First-principles data

Compound & Case & Functional & Remark & Standard deviation over atoms of the initial-state Zn 1s shift [eV] & Lowest initial-state Zn 1s binding-energy shift (relative to their mean) [eV] & Highest initial-state Zn 1s binding-energy shift (relative to their mean) [eV] \\
\hline
amorphous mixed oxide of indium, gallium and zinc in the atomic proportions 2:3:1 & 12 Zn atoms, melt-quench model no. 6, without defects & DFT (r2SCAN) & not checked against measurements; a learned potential made the glass & 0.27 & -0.54 & 0.43 \\